Computed values

rhombohedral AlGa$_{2}$LuS$_{6}$ (R3), +1.5% biaxial strain in the (0001) plane
functional: PBEsol
lattice constant a: 6.350 Å
lattice parameter c: 16.72 Å
ρ: 4.553 g/cm³
average nearest-neighbor distance ⟨d$_{NN}$⟩: 2.406 Å
shortest Lu–neighbor distance in the first coordination shell: 2.624 Å
longest Lu bond length in the first coordination shell: 2.674 Å

monoclinic CoPd$_{2}$PtSi$_{4}$ (Pm), -2% uniaxial strain along [010]
functional: PBEsol
lattice constant a: 5.449 Å
b-axis lattice constant: 3.364 Å
lattice parameter c: 6.007 Å
ρ: 8.735 g/cm³
average nearest-neighbor distance ⟨d$_{NN}$⟩: 2.354 Å
shortest Si–neighbor distance in the first coordination shell: 2.304 Å

monoclinic N$_{5}$NbTi$_{4}$ (C2/m), +1.5% biaxial strain in the (100) plane
functional: PBE
lattice constant a: 10.00 Å
b-axis lattice constant: 3.071 Å
lattice parameter c: 7.546 Å
ρ: 5.866 g/cm³
average nearest-neighbor distance ⟨d$_{NN}$⟩: 2.123 Å
shortest Nb–neighbor distance in the first coordination shell: 2.177 Å

rhombohedral Al$_{3}$Co$_{2}$Ni$_{2}$ (R$\bar{3}$m), +1.2% biaxial strain in the (0001) plane
functional: PBEsol
lattice constant a: 2.680 Å
lattice parameter c: 41.48 Å
ρ: 6.107 g/cm³
average nearest-neighbor distance ⟨d$_{NN}$⟩: 2.454 Å
longest Co bond length in the first coordination shell: 2.680 Å
lattice strain Δd/d$_{0}$ of the (0001) planes: -0.613 %

trigonal AuHf$_{3}$Zn$_{2}$ (P$\bar{3}$m1), +1% uniaxial strain along [0001]
functional: PBEsol
lattice constant a: 4.647 Å
lattice parameter c: 5.781 Å
ρ: 13.26 g/cm³
average nearest-neighbor distance ⟨d$_{NN}$⟩: 2.845 Å
shortest Au–neighbor distance in the first coordination shell: 2.865 Å
longest Au bond length in the first coordination shell: 2.890 Å

monoclinic ordered Rb$_{0.5}$K$_{0.5}$LaTe$_{2}$ (C2/m)
functional: PBE
lattice constant a: 16.99 Å
b-axis lattice constant: 4.736 Å
lattice parameter c: 8.201 Å
ρ: 4.653 g/cm³
average nearest-neighbor distance ⟨d$_{NN}$⟩: 3.349 Å
angle β between the conventional lattice vectors a and c: 99.21 degrees

PbHf3Se8 (Cmmm), +1.5% uniaxial strain along [010]
functional: PBEsol
lattice constant a: 9.008 Å
b-axis lattice constant: 9.225 Å
lattice parameter c: 7.799 Å
ρ: 7.043 g/cm³
average nearest-neighbor distance ⟨d$_{NN}$⟩: 2.619 Å
shortest Hf–neighbor distance in the first coordination shell: 2.564 Å

perovskite CaO$_{3}$Ti (Pnma)
functional: PBEsol
lattice constant a: 5.431 Å
b-axis lattice constant: 7.584 Å
lattice parameter c: 5.331 Å
ρ: 4.112 g/cm³
average nearest-neighbor distance ⟨d$_{NN}$⟩: 2.022 Å
shortest Ca–neighbor distance in the first coordination shell: 2.320 Å
lab value: a = 3.81 Å (perovskite, idealised cubic cell, true symmetry lower, on the paper's own axes), density 4.01 g/cm³ (perovskite, orthorhombic)